Computed values

Compound & System & Theory & Remark & Equilibrium charge state for E$_F$ at E$_V$ of β-Ga$_2$O$_3$ [e] & Thermodynamically stable charge state with Fermi level at the conduction band edge of β-Ga$_2$O$_3$ [e] \\
\hline
W on Ga's site near the interface of amorphous SiO2 on β-Ga2O3(-201) & 2.6 Å on the β-Ga$_2$O$_3$ side of interface 1 & HISS & one site in one model; shallow levels aren't counted & 3 & 0.00 \\
an O vacancy with added H near the interface of amorphous Al2O3 on β-Ga2O3(-201) & 6.0 Å into the β-Ga2O3 from interface 1 & TASK & one site in one model; shallow levels aren't counted; the passivant doesn't stay bonded at the defect; its depth differs with its charge & 3 & 1 \\